Computed values

Crystal; Symmetry; Case; Theory; Result
ScCoB4; No. 55; -; r²SCAN; V/N 9 Å³ per atom
BeCrN2(11-20) surface; No. 160; no spin; r²SCAN; VBM depth below vacuum 4.7 eV
AgFeO(SeO3); No. 61; -; r2SCAN+U+rVV10; ΔEf -1.0 eV per atom
SnWO3; No. 147; no spin; r2SCAN+rVV10; "theoretical density 8.34 g/cm^3; E_coh 5.82 eV per atom; DOS at EF 0.048 per eV per atom"
Ag2ZnRuO4; No. 12; -; r²SCAN; ΔEf -0.9 eV per atom
ordered In0.5Ga1.5S3; No. 62; -; r2SCAN+rVV10; magnetization M 0.0 μ_B/atom
Li2V3AlC28S8; No. 148; -; r²SCAN; V/N 12 Å³ per atom
YAu2O4; No. 15; -; r²SCAN; ΔEf -1.5 eV per atom
CoHfS3; No. 12; -; r2SCAN+rVV10; "theoretical density 5.41 g/cm^3; energy above the convex hull of competing phases 103 meV/atom; E_coh 5.36 eV per atom"
MgHg2CoTe4; No. 121; -; r²SCAN; V/N 33 Å³ per atom
BiSc3Te6; No. 12; -; r2SCAN+rVV10; ΔEf -1.1 eV per atom
Ta2W3Mo2; No. 166; -; r²SCAN; "theoretical density 16.08 g/cm^3; energy above the convex hull of competing phases 12 meV/atom; E_coh 7.43 eV per atom; DOS at EF 0.39 per eV per atom"
TiSi2N4; No. 12; -; r²SCAN; ΔEf -1.3 eV per atom
YCuMgO3; No. 160; -; r²SCAN; ΔEf -2.7 eV per atom
HfTi2Mn8Zn; Cm; (001) surface; r²SCAN; surface energy 1.8 J m⁻²
NiBe3O; No. 115; -; r²SCAN; ΔEf -1.3 eV per atom
RhMo2Te4; No. 194; -; r2SCAN+rVV10; "theoretical density 7.83 g/cm^3; energy above the convex hull of competing phases 291 meV/atom; E_coh 4.04 eV per atom; DOS at EF 0.41 per eV per atom"
Ni2InGaO5; No. 3; -; r2SCAN+U; ΔEf -1.6 eV per atom
Mg5SiP2; No. 166; -; r2SCAN+rVV10; V/N 20 Å³ per atom
Ca2NbMoO6; P21/c; (100) surface; r²SCAN; surface energy 1.5 J m⁻²
V3Mn3Fe4Si2C2(110) surface; No. 216; -; r²SCAN; surface energy 2.4 J m⁻²
SrZrSi; No. 129; -; r²SCAN; "theoretical density 4.25 g/cm^3; energy above the convex hull of competing phases 206 meV/atom; E_coh 4.52 eV per atom; DOS at EF 0.78 per eV per atom"
Cu2MnWTe5; No. 113; -; r2SCAN+rVV10; magnetization M 0.0 μ_B/atom
CaBi2SnO8; No. 2; -; r²SCAN; ΔEf -1.5 eV per atom